Computed values

gaseous W(CO)5(NH3)⁺, doublet, cation of: amminepentacarbonyltungsten | ωB97X-D3(BJ) | highest Hirshfeld spin population on one carbonyl ligand: 0.14 | NH3 Hirshfeld spin population: 0.03
gaseous Mo(CO)5(OH2)⁺, doublet, cation of: aquapentacarbonylmolybdenum | ωB97X-D3(BJ) | highest Hirshfeld spin population on one carbonyl ligand: 0.12 | Hirshfeld spin population on the aqua ligand: 0.04
gaseous Ru(CO)3(NMe3)⁻, doublet, anion of: tricarbonyl(trimethylamine)ruthenium | ωB97X-D3(BJ) | highest Hirshfeld spin population on one carbonyl ligand: 0.26 | Hirshfeld spin population on the trimethylamine ligand: 0.09
gaseous Ni(CO)2(py)⁺, doublet, cation of: dicarbonyl(pyridine)nickel | ωB97X-D3(BJ) | highest Hirshfeld spin population on one carbonyl ligand: 0.03 | Hirshfeld spin population on the pyridine ligand: 0.04
gaseous Mo(CO)4(SMe2)⁺, doublet, cation of: tetracarbonyl(dimethyl sulfide)molybdenum | ωB97X-D3(BJ) | highest Hirshfeld spin population on one carbonyl ligand: 0.13 | Hirshfeld spin population on the dimethyl sulfide ligand: 0.07
gaseous Ru(CO)3(CNMe)⁻, doublet, anion of: tricarbonyl(methyl isocyanide)ruthenium | ωB97X-D3(BJ) | highest Hirshfeld spin population on one carbonyl ligand: 0.24 | Hirshfeld spin population on the methyl isocyanide ligand: 0.10